First-principles data

tetragonal HfW3 (P4/mmm), at the lattice parameters of HfNb3 by r2SCAN meta-GGA => mean distance to the nearest neighbour 2.907 Å, mean distance from the W site to its 8 nearest neighbours 2.907 Å
tetragonal TaIr2Cu (P4/mmm), at the lattice parameters of TaCo2Cu by r2SCAN meta-GGA => mean distance to the nearest neighbour 2.529 Å, mean distance from the Ir site to its 12 nearest neighbours 2.581 Å
orthorhombic Ga3AlP4 (Amm2), at the lattice parameters of Ga3AlAs4 by r2SCAN meta-GGA => mean distance to the nearest neighbour 2.454 Å, mean distance from the P site to its 4 nearest neighbours 2.455 Å
Au2CrO2 (P-3m1), +1% biaxial strain in the (0001) plane, other dimensions held by r2SCAN meta-GGA => mean distance to the nearest neighbour 2.092 Å, shortest distance from O to its first shell of neighbours 1.970 Å, longest distance from O to its first shell of neighbours 1.970 Å
InAl2P3 (I-4m2), on the lattice of InAl2As3 by r2SCAN meta-GGA => mean distance to the nearest neighbour 2.493 Å, mean distance from the P site to its 4 nearest neighbours 2.520 Å
ZrSi2-type HfSi2, +1.5% biaxial strain parallel to (010), zero out-of-plane strain by r2SCAN meta-GGA => mean distance to the nearest neighbour 2.587 Å, shortest distance from Hf to its first shell of neighbours 2.729 Å, longest distance from Hf to its first shell of neighbours 2.968 Å
orthorhombic B3As2Sb (Imm2), +2.4% biaxial strain parallel to (010), zero out-of-plane strain by r2SCAN meta-GGA => mean distance to the nearest neighbour 2.124 Å, shortest distance from B to its first shell of neighbours 2.092 Å, longest distance from B to its first shell of neighbours 2.295 Å
orthorhombic PbSi2Ge3 (Imm2), at the lattice parameters of SnSi2Ge3 by r2SCAN meta-GGA => mean distance to the nearest neighbour 2.422 Å, mean distance from the Pb site to its 4 nearest neighbours 2.669 Å
wurtzite BeS, +2% biaxial strain parallel to (0001), zero out-of-plane strain by r2SCAN meta-GGA => mean distance to the nearest neighbour 2.129 Å, shortest distance from Be to its first shell of neighbours 2.129 Å, longest distance from Be to its first shell of neighbours 2.143 Å
hexagonal TaC2 (P6/mmm), at the lattice parameters of TaB2 by GGA-PBEsol => mean distance to the nearest neighbour 1.995 Å, mean distance from the C site to its 3 nearest neighbours 1.782 Å
rhombohedral RaBaSe2 (R-3m), at the lattice parameters of RaSrSe2 by HSE06 hybrid DFT => mean distance to the nearest neighbour 3.259 Å, mean distance from the Ba site to its 6 nearest neighbours 3.242 Å
TaPdGe2 (P4/nmm), on the lattice of TaCuGe2 by r2SCAN meta-GGA => mean distance to the nearest neighbour 2.590 Å, mean distance from the Pd site to its 8 nearest neighbours 2.564 Å
tetragonal PdCu4 (I4/m), +2.25% uniaxial deformation along [001], cell otherwise fixed by r2SCAN meta-GGA => mean distance to the nearest neighbour 2.532 Å, shortest distance from Pd to its first shell of neighbours 2.598 Å, longest distance from Pd to its first shell of neighbours 2.623 Å
rhombohedral In2Ga2S3Se (R3m), +2% biaxial strain parallel to (0001), zero out-of-plane strain by r2SCAN+D3(BJ) => mean distance to the nearest neighbour 2.476 Å, shortest distance from In to its first shell of neighbours 2.516 Å, longest distance from In to its first shell of neighbours 2.795 Å
Y5SbAs4 (Immm), on the lattice of Sc5SbAs4 by r2SCAN meta-GGA => mean distance to the nearest neighbour 2.748 Å, mean distance from the Y site to its 6 nearest neighbours 2.781 Å
rhombohedral CdSnTe2 (R-3m), at the lattice parameters of PbSnTe2 by r2SCAN meta-GGA => mean distance to the nearest neighbour 3.215 Å, mean distance from the Cd site to its 6 nearest neighbours 3.179 Å